DFT results

We ran LAK on MgCdHg₄S₆ (magnesium cadmium mercury sulfide) [Cm] (remark: doubtful: it includes the strain energy of another functional's geometry) and found that its heat of formation is -0.5 eV/atom.